First-principles data

Compound & System & Functional & Remark & Result \\
\hline
gas-phase reaction SiH3(OEt) → SiH2 + EtOH & - & PBE0-D3(BJ) & - & imaginary frequency of the transition state (absolute value) 1529 1/cm; Si-H distance of the breaking bond at the TS 1.624 angstrom; Si-O distance of the breaking bond at the TS 1.867 angstrom; d(O-H) of the forming bond in the transition state 1.261 angstrom \\
gas-phase reaction TeMe2 + NH3 → TeMe(NH2) + CH4 & - & PBE0-D3(BJ) & - & imaginary frequency of the transition state (absolute value) 1787 1/cm; N-H distance of the breaking bond at the TS 1.265 angstrom; Te-C distance of the breaking bond at the TS 2.768 angstrom; d(C-H) of the forming bond in the transition state 1.409 angstrom; d(Te-N) of the forming bond in the transition state 2.261 angstrom \\
gas-phase reaction SiHMe(OEt)2 → SiHMe(OH)(OEt) + C2H4 & - & PBE0-D3(BJ) & - & imaginary frequency of the transition state (absolute value) 1893 1/cm; C-H distance of the breaking bond at the TS 1.346 angstrom; O-C distance of the breaking bond at the TS 1.967 angstrom; d(O-H) of the forming bond in the transition state 1.319 angstrom \\
the gas-phase reaction CrCp2 + NH3 → CrCp(NH2) + CpH & - & PBE0-D3(BJ) & a ground state's spin is unsure & imaginary frequency of the transition state (absolute value) 1108 1/cm; N-H distance of the breaking bond at the TS 1.463 angstrom; Cr-C distance of the breaking bond at the TS 2.910 angstrom; d(C-H) of the forming bond in the transition state 1.269 angstrom; d(Cr-N) of the forming bond in the transition state 1.989 angstrom \\
gas-phase reaction Sn(NEt2)2 → Sn(NHEt)(NEt2) + C2H4 & - & PBE0-D3(BJ) & - & imaginary frequency of the transition state (absolute value) 1138 1/cm; C-H distance of the breaking bond at the TS 1.676 angstrom; N-C distance of the breaking bond at the TS 1.521 angstrom; d(N-H) of the forming bond in the transition state 1.166 angstrom \\
gas-phase reaction SnF4 + NH3 → SnF3(NH2) + HF & - & PBE0-D3(BJ) & - & imaginary frequency of the transition state (absolute value) 330 1/cm; N-H distance of the breaking bond at the TS 1.403 angstrom; Sn-F distance of the breaking bond at the TS 2.288 angstrom; d(F-H) of the forming bond in the transition state 1.065 angstrom; d(Sn-N) of the forming bond in the transition state 2.069 angstrom \\
gas-phase reaction SiH3(NHEt) → SiH4 + HN=CHMe & - & PBE0-D3(BJ) & - & imaginary frequency of the transition state (absolute value) 893 1/cm; C-H distance of the breaking bond at the TS 1.814 angstrom; Si-N distance of the breaking bond at the TS 1.914 angstrom; d(Si-H) of the forming bond in the transition state 1.617 angstrom \\
gas-phase reaction BCl3 + H2S → BCl2(SH) + HCl & - & PBE0-D3(BJ) & - & imaginary frequency of the transition state (absolute value) 778 1/cm; S-H distance of the breaking bond at the TS 1.679 angstrom; B-Cl distance of the breaking bond at the TS 2.161 angstrom; d(Cl-H) of the forming bond in the transition state 1.514 angstrom; d(B-S) of the forming bond in the transition state 1.947 angstrom \\
the gas-phase reaction SiI3CH2CHCH2 → SiI2CHCHCH2 + HI & - & PBE0-D3(BJ) & - & imaginary frequency of the transition state (magnitude) 552 1/cm; length of the breaking C-H bond in the transition state 1.467 angstrom; length of the breaking Si-I bond in the transition state 4.045 angstrom; I–H distance in the transition state, forming bond 1.842 angstrom \\
the gas-phase reaction Pt(CH3)2(CO)2 → Pt(CO)2 + C2H6 & - & PBE0-D3(BJ) & - & imaginary frequency of the transition state (magnitude) 515 1/cm; length of the breaking Pt-C bond in the transition state 2.211 angstrom; C···C distance in the TS, forming bond 2.056 angstrom \\
gas-phase reaction Ge(NHtBu)4 → Ge(NH2)(NHtBu)3 + Me2C=CH2 & - & PBE0-D3(BJ) & - & imaginary frequency of the transition state (absolute value) 1010 1/cm; C-H distance of the breaking bond at the TS 1.699 angstrom; N-C distance of the breaking bond at the TS 1.566 angstrom; d(N-H) of the forming bond in the transition state 1.136 angstrom \\
gas-phase reaction AlMe2(OtBu) → AlMe2(OH) + Me2C=CH2 & - & PBE0-D3(BJ) & - & imaginary frequency of the transition state (absolute value) 1745 1/cm; C-H distance of the breaking bond at the TS 1.308 angstrom; O-C distance of the breaking bond at the TS 2.035 angstrom; d(O-H) of the forming bond in the transition state 1.331 angstrom \\
the gas-phase reaction AlBr3 + H2O → AlBr2(OH) + HBr & - & PBE0-D3(BJ) & - & imaginary frequency of the transition state (absolute value) 109 1/cm; O-H distance of the breaking bond at the TS 1.970 angstrom; Al-Br distance of the breaking bond at the TS 2.683 angstrom; d(Br-H) of the forming bond in the transition state 1.448 angstrom; d(Al-O) of the forming bond in the transition state 1.718 angstrom \\
gas-phase reaction Al(dmap)(CH3)2 → Al(CH3N(CH3)CHCH(CH3)O)(CH3) + CH4 & dmap: 1-dimethylamino-2-propoxide & PBE0-D3(BJ) & - & imaginary frequency of the transition state (magnitude) 715 1/cm; length of the breaking C-H bond in the transition state 1.78 angstrom; length of the breaking Al-C bond in the transition state 2.248 angstrom; C–H distance in the transition state, forming bond 1.263 angstrom \\
gas-phase reaction SiF3(NiPr2) → SiF3(NHiPr) + propene & - & PBE0-D3(BJ) & - & imaginary frequency of the transition state (absolute value) 1794 1/cm; C-H distance of the breaking bond at the TS 1.297 angstrom; N-C distance of the breaking bond at the TS 2.202 angstrom; d(N-H) of the forming bond in the transition state 1.466 angstrom \\
the gas-phase reaction Te(OEt)2 → TeH(OEt) + MeCHO & - & PBE0-D3(BJ) & - & imaginary frequency of the transition state (absolute value) 481 1/cm; C-H distance of the breaking bond at the TS 1.301 angstrom; Te-O distance of the breaking bond at the TS 2.189 angstrom; d(Te-H) of the forming bond in the transition state 1.883 angstrom \\
gas-phase reaction AsH2(NEt2) → AsH2(NHEt) + C2H4 & - & PBE0-D3(BJ) & - & imaginary frequency of the transition state (absolute value) 1158 1/cm; C-H distance of the breaking bond at the TS 1.696 angstrom; N-C distance of the breaking bond at the TS 1.573 angstrom; d(N-H) of the forming bond in the transition state 1.150 angstrom \\
the gas-phase reaction AsH2(OH) → AsH + H2O & - & PBE0-D3(BJ) & - & imaginary frequency of the transition state (absolute value) 1505 1/cm; As-H distance of the breaking bond at the TS 1.660 angstrom; As-O distance of the breaking bond at the TS 2.054 angstrom; d(O-H) of the forming bond in the transition state 1.273 angstrom \\
gas-phase reaction GaH2(vinyl) → GaH + C2H4 & - & PBE0-D3(BJ) & - & imaginary frequency of the transition state (absolute value) 1256 1/cm; Ga-H distance of the breaking bond at the TS 1.560 angstrom; Ga-C distance of the breaking bond at the TS 2.183 angstrom; d(C-H) of the forming bond in the transition state 1.689 angstrom \\
gas-phase reaction GaH2(tBu) → GaH + isobutane & - & ωB97M-V & - & imaginary frequency of the transition state (absolute value) 874 1/cm; Ga-H distance of the breaking bond at the TS 1.537 angstrom; Ga-C distance of the breaking bond at the TS 2.374 angstrom; d(C-H) of the forming bond in the transition state 1.947 angstrom \\
gas-phase reaction Ta(NMe2)5 + H2 → TaH(NMe2)4 + HNMe2 & - & PBE0-D3(BJ) & - & imaginary frequency of the transition state (absolute value) 1041 1/cm; rTS(H-H, breaking) 0.958 angstrom; Ta-N distance of the breaking bond at the TS 2.225 angstrom; d(N-H) of the forming bond in the transition state 1.446 angstrom; d(Ta-H) of the forming bond in the transition state 2.055 angstrom \\
gas-phase reaction SiHCl3 → SiCl2 + HCl & - & PBE0-D3(BJ) & - & imaginary frequency of the transition state (magnitude) 951 1/cm; length of the breaking Si-H bond in the transition state 1.642 angstrom; length of the breaking Si-Cl bond in the transition state 2.518 angstrom; Cl–H distance in the transition state, forming bond 1.577 angstrom \\
the gas-phase reaction Ge(iBu)Cl3 → GeHCl3 + Me2C=CH2 & - & PBE0-D3(BJ) & - & imaginary frequency of the transition state (absolute value) 616 1/cm; C-H distance of the breaking bond at the TS 1.899 angstrom; Ge-C distance of the breaking bond at the TS 2.043 angstrom; d(Ge-H) of the forming bond in the transition state 1.639 angstrom \\
gas-phase reaction GeMe3(NiPr2) → GeMe3(NHiPr) + propene & - & PBE0-D3(BJ) & - & imaginary frequency of the transition state (absolute value) 914 1/cm; C-H distance of the breaking bond at the TS 1.715 angstrom; N-C distance of the breaking bond at the TS 1.561 angstrom; d(N-H) of the forming bond in the transition state 1.136 angstrom \\